First-principles data

tetragonal NaV2HTe2 (P4/mmm)
functional: r2SCAN+rVV10
average volume per atom: 20.9 Å³ per atom

cubic MnSc2S4 (Fd-3m)
functional: r2SCAN+rVV10
crystal density: 3.07 g/cm^3
decomposition energy (negative if stable): -16 meV per atom
cohesive energy: 5.37 eV per atom
expt.: density 3.03 g/cm³ (spinel, X-ray density, X-ray diffraction)

GdPt4Si2 (Cmmm)
functional: GGA-PBE
crystal density: 13.88 g/cm^3
decomposition energy (negative if stable): 121 meV per atom
cohesive energy: 5.85 eV per atom
DOS at the Fermi level: 0.79 per eV per atom

triclinic NiCoMn2Te4 (P1)
functional: r²SCAN
average volume per atom: 28.2 Å³ per atom